DFT results

Compound	Symmetry	Case	Method	Result
ZrSbSe	Immm	-	r2SCAN	volume 23.6 Å³ per atom
tetragonal MgPb2S2Se	I4/mmm, #139	-	HLE16	mean electronic relative permittivity 8.365; long-wavelength refractive index (mean over directions) 2.892
cubic Ni6Cu2C (nickel copper carbide)	Fm-3m, #225	-	PBEsol	Poisson's ratio (Hill average) 0.346; longitudinal speed of sound in a polycrystal 6.016 km/s; transverse speed of sound in a polycrystal 2.918 km/s; elastic Debye temperature 450.8 K
tetragonal CrRh4 intermetallic	I4/m, #87	-	rMS-RPBEl	volume 13.6 Å³ per atom
trigonal strontium hexafluorozirconate	P312, #149	-	HSE06	calculated smallest direct gap 9.476 eV
ReRh2	Cmcm	at 7.5 GPa	PBEsol	lowest optical phonon at the zone centre (negative if imaginary) 108.7 cm⁻¹
monoclinic AcCuF6 (actinium copper fluoride)	C2/m, #12	at 7.5 GPa	r2SCAN+rVV10	largest spin moment on one atom 1.241 μB
HfZrPt2Ga4	Amm2	at 8 GPa	r2SCAN+rVV10	density of states within about 0.2 eV of the Fermi level 0.317 states/eV per atom